Computed values

When tetragonal NaRb5O2Te in P4/mmm is calculated with SevenNet-l3i5 (machine-learned potential), the elastic tensor component C44 is 6.79 GPa, the VRH Poisson's ratio is 0.301, the longitudinal wave speed cL in a polycrystal is 2.912 km/s, the transverse sound velocity vt of the polycrystalline aggregate is 1.555 km/s and the Debye temperature derived from elastic moduli is 156.2 K.
When V3Mn2Fe in P4/mmm is calculated with MACE-MPA-0 (machine-learned potential), the elastic tensor component C44 is 88.34 GPa, the VRH Poisson's ratio is 0.308, the longitudinal wave speed cL in a polycrystal is 6.959 km/s, the transverse sound velocity vt of the polycrystalline aggregate is 3.664 km/s and the Debye temperature derived from elastic moduli is 535.0 K.
We ran PET-MAD-S 1.6 (machine-learned potential) on InGaY2N4 in R3m and found that its elastic tensor component C44 is 25.15 GPa, its VRH Poisson's ratio is 0.356, its longitudinal wave speed cL in a polycrystal is 5.699 km/s, its transverse sound velocity vt of the polycrystalline aggregate is 2.693 km/s and its Debye temperature derived from elastic moduli is 359.0 K.
When tetragonal AlGa2Mo in I4/mmm is calculated with HSE06, the elastic tensor component C44 is 78.31 GPa.
We ran PBEsol on cubic SnCoSi in F-43m and found that its elastic tensor component C44 is 35.24 GPa, its free-carrier plasma energy averaged over all directions is 5.765 eV, its orientation-averaged ρλ product is 9.791 10⁻¹⁶ Ω m², its VRH Poisson's ratio is 0.359, its longitudinal wave speed cL in a polycrystal is 5.110 km/s and its transverse sound velocity vt of the polycrystalline aggregate is 2.393 km/s.
When Ga3Al4As7 in R3m is calculated with PET-MAD-S 1.6+D3(BJ) (machine-learned potential), the elastic tensor component C44 is 35.31 GPa, the VRH Poisson's ratio is 0.256, the HV (empirical estimate) is 6.091 GPa, the longitudinal wave speed cL in a polycrystal is 5.266 km/s, the transverse sound velocity vt of the polycrystalline aggregate is 3.017 km/s and the Debye temperature derived from elastic moduli is 353.3 K.
We ran PET-OMat-S (machine-learned potential) on trigonal InNi2PdCo in P3m1 and found that its elastic tensor component C44 is 43.75 GPa, its VRH Poisson's ratio is 0.381, its longitudinal wave speed cL in a polycrystal is 4.423 km/s, its transverse sound velocity vt of the polycrystalline aggregate is 1.937 km/s and its Debye temperature derived from elastic moduli is 264.6 K.
We ran PET-MAD-S 1.6 (machine-learned potential) on trigonal Ag2CaS2 in P-3m1 and found that its elastic tensor component C44 is 23.12 GPa, its VRH Poisson's ratio is 0.342, its longitudinal wave speed cL in a polycrystal is 4.209 km/s, its transverse sound velocity vt of the polycrystalline aggregate is 2.063 km/s and its Debye temperature derived from elastic moduli is 250.6 K.
We ran MACE-MPA-0 (machine-learned potential) on trigonal TiVSiC3 in P3m1 and found that its elastic tensor component C44 is 28.29 GPa and its VRH Poisson's ratio is 0.347.
We ran BEEF-vdW on cubic AlNiAgTi in F-43m and found that its elastic tensor component C44 is 67.04 GPa, its free-carrier plasma energy averaged over all directions is 3.143 eV, its orientation-averaged ρλ product is 16.63 10⁻¹⁶ Ω m² and its VRH Poisson's ratio is 0.377.
When rhombohedral Mo3NbZr2 in R-3m is calculated with PET-OMAD-S (machine-learned potential), the elastic tensor component C44 is 34.04 GPa, the VRH Poisson's ratio is 0.392, the longitudinal wave speed cL in a polycrystal is 5.024 km/s, the transverse sound velocity vt of the polycrystalline aggregate is 2.114 km/s and the Debye temperature derived from elastic moduli is 270.5 K.
We ran PET-MAD-S 1.6 (machine-learned potential) on tetragonal Au3Ir in I4/mmm and found that its elastic tensor component C44 is 58.27 GPa, its VRH Poisson's ratio is 0.400, its longitudinal wave speed cL in a polycrystal is 3.430 km/s, its transverse sound velocity vt of the polycrystalline aggregate is 1.402 km/s and its Debye temperature derived from elastic moduli is 185.4 K.
When hexagonal Zn5Ag in P-62m is calculated with MACE-MPA-0 (machine-learned potential), the elastic tensor component C44 is 26.74 GPa, the VRH Poisson's ratio is 0.361, the longitudinal wave speed cL in a polycrystal is 3.571 km/s, the transverse sound velocity vt of the polycrystalline aggregate is 1.664 km/s and the Debye temperature derived from elastic moduli is 225.2 K.
When rhombohedral Mg2SeTe in R-3m is calculated with MACE-MPA-0+D3(BJ) (machine-learned potential), the elastic tensor component C44 is 39.91 GPa, the VRH Poisson's ratio is 0.250, the longitudinal wave speed cL in a polycrystal is 4.812 km/s, the transverse sound velocity vt of the polycrystalline aggregate is 2.779 km/s and the Debye temperature derived from elastic moduli is 325.5 K.
We ran PET-OMat-S (machine-learned potential) on Be2CuScTe4 in I-42m and found that its elastic tensor component C44 is 15.86 GPa, its VRH Poisson's ratio is 0.355, its longitudinal wave speed cL in a polycrystal is 3.762 km/s, its transverse sound velocity vt of the polycrystalline aggregate is 1.783 km/s and its Debye temperature derived from elastic moduli is 199.8 K.
We ran PET-OMat-S (machine-learned potential) on TiIrRuAl6 in P4mm and found that its elastic tensor component C44 is 55.96 GPa, its VRH Poisson's ratio is 0.302, its longitudinal wave speed cL in a polycrystal is 5.697 km/s, its transverse sound velocity vt of the polycrystalline aggregate is 3.033 km/s and its Debye temperature derived from elastic moduli is 384.8 K.